The (111) facet of cubic VMn (space group Pm-3m) (top layer half a plane of Mn, then V) was studied in r2SCAN, where its azimuthally averaged tensile surface stress equals 0.7 N/m.
The (0001) facet of rhombohedral LaMg2Ni9 (space group R-3m) (top layer half a plane of Ni, then Mg) was studied in r2SCAN, where its azimuthally averaged tensile surface stress equals 1.2 N/m.
Within r2SCAN, the (001) facet of triclinic WMoO4 (space group P-1) (top layer O, then O and Mo) is found to have an azimuthally averaged tensile surface stress of 0.3 N/m.
Within r2SCAN, the (100) surface of Sr2MnNbO6 (space group I4/m) (ending in 2 O over Sr2MnNbO2) is found to have an azimuthally averaged tensile surface stress of -0.4 N/m.
Within r2SCAN, the (001) surface of SmPdSn (space group Pnma) (ending in Sm over PdSn) is found to have an azimuthally averaged tensile surface stress of 1.5 N/m.
The (001) facet of triclinic Ba(PF6)F (space group P-1) (top layer half a plane of F, then F and F) was studied in r2SCAN, where its azimuthally averaged tensile surface stress equals 0.3 N/m.
The (100) facet of monoclinic Y2Ru2Si2C (space group C2/m) (top layer half a plane of C, then Y) was studied in r2SCAN, where its azimuthally averaged tensile surface stress equals 1.4 N/m.
The (001) facet of tetragonal TbMnSi (space group P4/nmm) (top layer Tb, then Si) was studied in r2SCAN, where its azimuthally averaged tensile surface stress equals 1.3 N/m.
The (100) facet of orthorhombic YNiO3 perovskite (top layer 2 O, then Y) was studied in r2SCAN, where its azimuthally averaged tensile surface stress equals 1.3 N/m.
The (001) facet of ε-Cu3Sb (top layer Sb, then Cu) was studied in r2SCAN, where its azimuthally averaged tensile surface stress equals 2.1 N/m.
The (10-14) facet of hexagonal La2Fe2I (space group P63/mmc) (top layer 2 La, then Fe2I) was studied in r²SCAN+rVV10, where its azimuthally averaged tensile surface stress equals 0.3 N/m.
Within r2SCAN, the (10-11) facet of hexagonal CaNi4B (space group P6/mmm) (top layer half a plane of Ca, then Ni) is found to have an azimuthally averaged tensile surface stress of 1.5 N/m.
The (100) facet of tetragonal Pd5CdP (space group P4/mmm) (top layer half a plane of Pd2Cd, then Pd3P) was studied in r2SCAN, where its azimuthally averaged tensile surface stress equals 1.7 N/m.
Within r²SCAN+rVV10, the (1110) surface of Mg2HgZn2Se5 (space group I-4m2) (ending in Mg2HgZn2Se5 over Mg2HgZn2Se5) is found to have an azimuthally averaged tensile surface stress of 0.2 N/m.
The (010) facet of orthorhombic Sc3Se (space group Cmcm) (top layer Se, then 2 Sc) was studied in r2SCAN, where its azimuthally averaged tensile surface stress equals 0.2 N/m.
The (40-1) facet of monoclinic TiGeTe6 (space group C2/m) (top layer Te, then half a plane of Te, Te, half a plane of Te and Te) was studied in r²SCAN+rVV10, where its azimuthally averaged tensile surface stress equals 0.0 N/m.